RhIn2 (Fm-3m)
functional: PBEsol
remark: without LO-TO splitting
highest optical phonon frequency at Γ: 168 cm-1

Co2GaSc (Cmcm)
functional: MACE-MPA-0 (machine-learned potential)
remark: doubtful: it relaxed to a cell whose proportions differ from the given one's by over 8%; without LO-TO splitting
highest optical phonon frequency at Γ: 237 cm-1

OSb2Sr4 (I4mm)
functional: SevenNet-l3i5 (machine-learned potential)
remark: without LO-TO splitting
highest optical phonon frequency at Γ: 294 cm-1

Cr3Ge2Mo3 (R32)
functional: PET-OMat-S (machine-learned potential)
remark: without LO-TO splitting
highest optical phonon frequency at Γ: 273 cm-1

C10Br8N2 (P21/c), at 1 GPa
functional: rVV10
remark: without LO-TO splitting
highest optical phonon frequency at Γ: 2077 cm-1

Co3Cu5Ru4 (P3m1)
functional: SevenNet-0 (machine-learned potential)
remark: without LO-TO splitting
highest optical phonon frequency at Γ: 274 cm-1

Fe8PdPt (Cmmm)
functional: PET-OMat-S (machine-learned potential)
remark: without LO-TO splitting
highest optical phonon frequency at Γ: 284 cm-1

Fe5Ga4Si (P4/mmm)
functional: PBEsol
remark: without LO-TO splitting
highest optical phonon frequency at Γ: 362 cm-1

Ge6O8Si (F-43m)
functional: SevenNet-0 (machine-learned potential)
remark: without LO-TO splitting
highest optical phonon frequency at Γ: 791 cm-1

CdHg3Se2Te2 (Cmm2)
functional: PET-MAD-S 1.6+D3(BJ) (machine-learned potential)
remark: without LO-TO splitting
highest optical phonon frequency at Γ: 174 cm-1

AuCrNNi2 (P4/mmm)
functional: PET-OMat-S (machine-learned potential)
remark: not the ground state; without LO-TO splitting
highest optical phonon frequency at Γ: 516 cm-1

AgCu2HfSe4 (I-42m)
functional: SevenNet-l3i5 (machine-learned potential)
remark: without LO-TO splitting
highest optical phonon frequency at Γ: 203 cm-1

Ni7Sn3 (C2/m)
functional: MACE-MPA-0 (machine-learned potential)
remark: without LO-TO splitting
highest optical phonon frequency at Γ: 236 cm-1

Zn2Ga3AlO8 (R-3m)
functional: PBEsol
remark: without LO-TO splitting
highest optical phonon frequency at Γ: 698 cm-1

AuGaSc (P-6m2)
functional: PBEsol
remark: without LO-TO splitting
highest optical phonon frequency at Γ: 226 cm-1

Ga2MnPdRh2Ti2 (P-4m2)
functional: PET-OMat-S (machine-learned potential)
remark: without LO-TO splitting
highest optical phonon frequency at Γ: 297 cm-1

Fe4GaIn3Ni8 (Pm-3m)
functional: MACE-MPA-0 (machine-learned potential)
remark: without LO-TO splitting
highest optical phonon frequency at Γ: 234 cm-1

AsB4P3 (P3m1)
functional: PBEsol
remark: without LO-TO splitting
highest optical phonon frequency at Γ: 786 cm-1

LaPtAsO (P4/nmm)
functional: MACE-MPA-0 (machine-learned potential)
remark: without LO-TO splitting
highest optical phonon frequency at Γ: 384 cm-1

Ni3Ti-type Pd3Zr
functional: PBEsol
remark: without LO-TO splitting
highest optical phonon frequency at Γ: 219 cm-1

tetragonal TlS (I4/mcm)
functional: MACE-MPA-0 (machine-learned potential)
remark: without LO-TO splitting
highest optical phonon frequency at Γ: 283 cm-1

BaFeO6Se (P312)
functional: PET-OMat-S+D3(BJ) (machine-learned potential)
remark: without LO-TO splitting
highest optical phonon frequency at Γ: 667 cm-1

PbSiTm3 (Pm-3m)
functional: PET-OMat-S (machine-learned potential)
remark: without LO-TO splitting
highest optical phonon frequency at Γ: 380 cm-1

BiRh3Zn2 (P-3m1)
functional: PET-OMAD-S (machine-learned potential)
remark: without LO-TO splitting
highest optical phonon frequency at Γ: 191 cm-1